Calculated properties

(11$\bar{2}$0)-oriented BaSr$_{2}$Mg$_{2}$In$_{2}$ surface (R$\bar{3}$m), 13.0 Å thin film by PET-MAD-S 1.6 (machine-learned potential) => surface energy 0.63 J/m2
(100)-oriented AgAl surface (P4/mmm), 7.1 Å thin film by DFT (r2SCAN) => surface energy 1.01 J/m2
(11$\bar{2}$0)-oriented ScSH surface (P$\bar{6}$m2), 6.9 Å thin film by hybrid DFT (HSE06) => surface energy 1.13 J/m2
(001)-oriented Zr$_{2}$N surface (I4$_{1}$/amd), 4.8 Å thin film by hybrid DFT (HSE06) (remark: doubtful: it includes the strain energy of another functional's geometry) => surface energy 1.75 J/m2
(11$\bar{2}$0)-oriented ordered Ba$_{0.5}$Ca$_{0.5}$As surface (P$\bar{6}$m2), 11.8 Å thin film by HISS+SOC (remark: doubtful: it includes the strain energy of another functional's geometry) => surface energy 0.81 J/m2
(100)-oriented Ta$_{2}$NbW$_{5}$ surface (I4/mmm), 11.3 Å thin film by PET-MAD-S 1.6 (machine-learned potential) => surface energy 3.11 J/m2
(100)-oriented LaAg$_{2}$Si$_{2}$ surface (I4/mmm), 6.4 Å thin film by hybrid DFT (HSE06) (remark: doubtful: it includes the strain energy of another functional's geometry) => surface energy 1.38 J/m2
(110)-oriented Mg$_{4}$AgIn$_{5}$ surface (P4/mmm), 6.8 Å thin film by HSE03 (remark: doubtful: it includes the strain energy of another functional's geometry) => surface energy 0.61 J/m2
Mg2SeTe (P4/mmm), (110) surface, 8.6 Å film by DFT (r2SCAN) => surface energy 0.28 J/m2
(111)-oriented Nb surface (Fd$\bar{3}$m), 11.0 Å thin film by DFT (r2SCAN) => surface energy 2.50 J/m2 [measured: Nb (Im-3m): mean surface energy 2.1 J/m² (high temperature, near melting point)]
(100)-oriented Fe$_{2}$PtNi surface (I4/mmm), 7.3 Å thin film by DFT (LDA) (remark: doubtful: it includes the strain energy of another functional's geometry) => surface energy 2.88 J/m2
Zr3IrGa5 (P-62m), (10-10) surface, 23.0 Å film by DFT (r2SCAN) => surface energy 1.51 J/m2
(100)-oriented BaPd$_{2}$Al surface (Pmmn), 4.3 Å thin film by DFT-PBEsol => surface energy 0.98 J/m2
(10$\bar{1}$0)-oriented Ag$_{3}$Sn surface (P6$_{3}$/mmc), 10.3 Å thin film by r2SCAN+rVV10 (remark: doubtful: it includes the strain energy of another functional's geometry) => surface energy 0.95 J/m2
(100)-oriented Ba$_{3}$Sr$_{2}$Ca surface (Cmmm), 16.6 Å thin film by optB88-vdW (remark: doubtful: it includes the strain energy of another functional's geometry) => surface energy 0.38 J/m2
(100)-oriented CaYIr$_{2}$Ga surface (Imm2), 10.1 Å thin film by PET-OMAD-S (machine-learned potential) => surface energy 1.35 J/m2